Compound & Case & Functional & Remark & Result \\
\hline
ZnEt2 adsorbed on bare α-Al2O3(0001) & coverage 0.73 × 10¹⁴ cm⁻², molecular state & r2SCAN+rVV10 & at best metastable, as a reacted form is lower in r2SCAN+rVV10 & Bader net charge on the adsorbed molecule or its fragments -0.07 e; vacuum-level change caused by the adsorbate -0.48 eV \\
Ir(CH3C(CH2)CH3)F5 adsorbed on Al/Ir-terminated IrAl(110) & - & rev-vdW-DF2 & - & net adsorbate charge (Bader partitioning of the electron density) -1.75 e; work function change upon adsorption at one adsorbate per 1.79 nm² -0.01 eV; highest unscaled harmonic adsorbate frequency ω_max 3083 1/cm \\
CH3C adsorbed on Ir(211) & - & rev-vdW-DF2 & - & net adsorbate charge (Bader partitioning of the electron density) -0.25 e; work function change upon adsorption at one adsorbate per 1.09 nm² -0.39 eV; highest unscaled harmonic adsorbate frequency ω_max 2990 1/cm \\
adsorbed SiH3SiH2 on Mo(110) with preadsorbed F at 10.7 atoms/nm² & lateral cell area: 1.12 nm² & rev-vdW-DF2 & the layer rearranges into a higher form than its reference, and a lower one may exist; the layer has a lower arrangement that the search missed & net adsorbate charge (Bader partitioning of the electron density) -0.29 e; adsorption-induced work function change -0.21 eV; highest unscaled harmonic adsorbate frequency ω_max 2189 1/cm \\
Ru(Me-amd)(CO) adsorbed on Ru/Si-terminated CsCl-type RuSi(110) & Me-amd: N,N'-dimethylacetamidinate & rev-vdW-DF2 & - & net adsorbate charge (Bader partitioning of the electron density) -0.97 e; work function change upon adsorption at one adsorbate per 0.97 nm² -1.02 eV; highest unscaled harmonic adsorbate frequency ω_max 3073 1/cm \\
F2 adsorbed on α-cristobalite SiO2(101) with 4.9 single silanols per nm² & coverage 0.61 per nm², intact & r2SCAN+rVV10 & at best metastable, as a reacted form is lower in r2SCAN+rVV10 & Bader net charge on the adsorbed molecule or its fragments -0.04 e; vacuum-level change caused by the adsorbate -0.01 eV \\
SiI2CH2CHCH2 adspecies on the Si-terminated (011) surface of PtSi (cell axes b < a < c) & - & rev-vdW-DF2 & - & net adsorbate charge (Bader partitioning of the electron density) -0.94 e; work function change upon adsorption at one adsorbate per 1.58 nm² -0.56 eV; highest unscaled harmonic adsorbate frequency ω_max 2980 1/cm \\
atomic O adsorbate/NiAl(110) (mixed Al/Ni termination) & - & rev-vdW-DF2 & - & net adsorbate charge (Bader partitioning of the electron density) -1.53 e; work function change upon adsorption at one adsorbate per 0.94 nm² 0.07 eV; highest unscaled harmonic adsorbate frequency ω_max 509 1/cm \\